Calculated properties

| Compound | Space group | Case | Theory | Theoretical band gap [eV] |
|---|---|---|---|---|
| Ti2ZnSn | I4/mmm | - | HSE06 | 0.00 |
| Rb2CaSn2Se4 | C2/m | (100) surface plane, 7.7 Å thick | HSE06 | 2.08 |